We ran HSE06 on MoCu (space group P4/mmm) and found that its density of states within about 0.4 eV of the Fermi energy is 0.527 states/eV per atom. We ran r2SCAN on the (110) face of Mg4Cu5Zn (space group P4/mmm, tetragonal) (6.5 Å film) and found that its ⟨d_NN⟩ is 2.596 Å, its film thickness (nucleus to nucleus) is 4.672 Å and its closest atom–atom distance is 2.460 Å. We ran r2SCAN on the (110) face of MgHfZn2 (space group Fm-3m, cubic) (4.6 Å film) and found that its ⟨d_NN⟩ is 2.745 Å, its film thickness (nucleus to nucleus) is 3.003 Å and its closest atom–atom distance is 2.632 Å. When the (100) face of matlockite-type BaFI (space group P4/nmm, tetragonal) (11.5 Å film) is calculated with LDA (VWN), the theoretical E_g^dir is 3.628 eV.